DFT results

## triclinic VInK2Cl6 (P-1, no. 2)
r2SCAN+U+rVV10 results
vanadium 3d band centre (filled states only, valence band top at zero): -2.32 eV
Cl 3p orbital occupancy per atom: 5.6
chlorine 3p band centre (filled states only, valence band top at zero): -3.03 eV

## K2Ag2PuS4 (C2/m)
r²SCAN results
plutonium 5f band centre (filled states only, valence band top at zero): -1.30 eV
S 3p orbital occupancy per atom: 4.8
sulfur 3p band centre (filled states only, valence band top at zero): -2.29 eV